Q: What does r2SCAN give for an O atom (bonded to 1 In and 2 Ga; 3.56 Å from the defect) at interstitial H (charge -1; as a hydroxyl; nearest metals Ga at 2.4 Å, In at 2.7 Å, In at 2.8 Å, Ga at 3.0 Å and Ga at 3.1 Å) in a-In-Ga-O (cation ratio In:Ga = 1:1) (remark: such values missed their lab check; a learned potential made the glass; it may ionize in a larger cell; metals trap two of the electrons, and in HSE06 such forms are almost never as stable as charge +1)?
A: The electric quadrupole coupling constant C_Q of the O-17 nucleus is 4.52 MHz and the quadrupolar asymmetry is 0.28.

Task: estimate the PBEsol ΔSCF on r²SCAN+rVV10 geometries result for a surface O atom (bonded to 2 Ga; 1.0 Å below the adsorbate-free surface's top heavy atom) beside the adsorbed product of the step O-H* + O-Ta(NMe2)4* → (O)2Ta(NMe2)3* + HNMe2 (earlier: Ta(NMe2)5 binds at O-H and loses NMe2 as HNMe2) on non-crystalline InGaZnO₄ carrying 6.9 OH per nm² of surface (adsorption density 0.86 nm⁻²) (remark: its lab check passed, but had no case like this; one small patch, and a learned potential made the glass; the surface is metastable, as it has a lower form; the product may have lower forms).
Answer: O 1s core-level binding energy (CLBE, from the surface's pre-adsorption vacuum level, aligned to one measured peak) 535.03 eV and O 1s BE shift from the substrate signal 0.38 eV

Task: estimate the PBEsol ΔSCF on r²SCAN geometries result for a complex of substitutional gold and substitutional selenium in diamond cubic silicon (charge -1, atom: Au with 3 Si at 2.34 Å and 1 Se at 2.73 Å, part of the defect) (remark: such values missed their lab check, which had only other elements; the reference defect: the ground state's spin is unsure; one k-point can split like atoms by about 0.3 eV; the frozen core may make Au's shifts too large; less sure, as charge may have moved towards the hole).
Answer: ΔE_B(Au 4f) relative to Au_Si (q = -1) -0.77 eV

Q: What does r2SCAN give for an added Mg atom (bonded to 5 O at 2.01 to 2.20 Å; 3.0 Å into the orthorhombic Hf0.5Zr0.5O2 from the electrode's outer plane that the polarization points towards) at Mg on Hf's site (3.0 Å into the orthorhombic Hf0.5Zr0.5O2 from the electrode's outer plane that the polarization points towards) in a stack of TiN(111)/o-Hf₀.₅Zr₀.₅O₂/TiN(111) capacitor with 5.6 excess O atoms/nm² (remark: one small model of the interface; the oxide has a head-to-head domain wall)?
A: The ground-state net Bader charge on the magnesium atom is 1.77 e and the on-site electron population difference, core-hole state minus ground state, in bands within ~1 eV of E_F is 0.08.

Task: estimate the r²SCAN+rVV10 result for a gain peak (mostly the antisymmetric deformation of CH3 bonded to N; the lower in wavenumber of 2 such) in the infrared difference spectrum (after less before, reacting groups only, field normal to the surface, 20 cm-1 line width) of the step O-H* + Mo(NMe2)4 → O-Mo(NMe2)3* + HNMe2 on hydroxylated (101) face of α-cristobalite SiO₂ with 4.9 OH nm⁻² present as single silanols (A_cell = 1.6 nm²) (remark: such values missed their lab check in r2SCAN+rVV10; the product may have lower forms).
Answer: vibrational frequency in the harmonic approximation 1475 cm-1

Q: What does HSE06 on r²SCAN geometries give for an O vacancy holding one H (charge 0; as H on metal; the missing O was bonded to 3 Ga; nearest metals Ga at 1.9 Å, Ga at 1.9 Å, Ga at 2.5 Å, Ga at 3.3 Å and Ga at 3.5 Å) in amorphous In-Ga oxide (In:Ga = 1:5) (remark: not checked against measurements; a learned potential made the glass; this form is never the stable one in HSE06)?
A: The root-mean-square width of the entire electron spin resonance spectrum arising from indium, gallium and hydrogen hyperfine interactions is 96.6 mT, the standard deviation of the full EPR spectrum due to In, Ga and H hyperfine splittings excluding the largest-contributing nucleus is 11.5 mT and the participation ratio P of the spin distribution (~180-atom cell, whole cell = 1) is 0.030.

Task: estimate the binary-encounter-Bethe (BEB) theory on G0W0 levels//ωB97X-D3(BJ) result for gaseous Ga(OiPr) (name: isopropoxogallium) (remark: not checked against measurements).
Answer: Maxwellian-averaged ionization rate coefficient at an electron temperature of 2 eV 3.8e-16 m³/s, Maxwellian-averaged ionization rate coefficient at an electron temperature of 3 eV 3e-15 m³/s, Maxwellian-averaged ionization rate coefficient at an electron temperature of 5 eV 1.9e-14 m³/s and Maxwellian-averaged ionization rate coefficient at an electron temperature of 10 eV 9.6e-14 m³/s

Task: estimate the r²SCAN+rVV10 result for oxygen-deficient ferroelectric o-phase ZrO₂ (Pca2_1), uncompensated, O-site vacancy fraction 3.12% (Zr₃₂O₆₂ supercell of a (001) film at +2% biaxial strain, uniform switching path through Pbcm with oxygen crossing the cation planes).
Answer: transition-state cell volume normalised by the number of cation sites 33.19 Å^3 and calculated band gap (at the transition state) 1.65 eV